Calculated properties

Formula	Space group	Case	Theory	Computed bandgap [eV]	experiment
SnAu2Sb(11-20) surface	R3m	film 8.3 angstroms in thickness	HISS+SOC	0.00	-
Pt4Pd4Bi	I4/mmm	(100) surface, 16.9 Å film	HSE06	0.00	-
Pd6Ca2Sb(100) surface	C2/m	film 14.2 angstroms in thickness	r2SCAN	0.00	-
In2SrBa2As4	C2/m	-	LDA	0.00	-
Rh5Sn	Cmmm	(010) surface, 11.6 Å film	HSE06	0.00	-
AlCr4Te8(001) surface	F-43m	film 5.5 angstroms in thickness	r2SCAN	0.00	-
Al5P4Sb(010) surface	Cm	film 7.9 angstroms in thickness	HSE12s	1.81	-
NiAs-type niobium(II) sulfide(10-10) surface	-	film 11.3 angstroms in thickness	r2SCAN+D3(BJ)-ATM	0.00	-
Ni2Pt3Co3(100) surface	Immm	film 5.4 angstroms in thickness	PBEsol+DMFT	0.00	-
TiWO4(100) surface	P2_12_12	film 4.6 angstroms in thickness	HISS	2.08	-
NbSe2H	R3m	-	LDA	0.99	-
Zr4NbZn5	P4/mmm	(110) surface, 4.8 Å film	PBEsol	0.00	-
W5NbTa4(110) surface	P4/mmm	film 9.1 angstroms in thickness	HSE06	0.00	-
Hf4Sb2AsP(11-20) surface	P-3m1	film 5.7 angstroms in thickness	r2SCAN	0.00	-
Ag4Sr(100) surface	I4/mmm	film 4.3 angstroms in thickness	v2-sregTM	0.00	-
palladium (Pd)	-	-	HISS	0.00	band gap 0 eV (a metal, no gap)